compound & symmetry & functional & calculated electronic band gap [eV] \\
\hline
Hf$_2$ZrMo$_3$N$_6$ & P-62m, No. 189 & HSEsol & 0.00 \\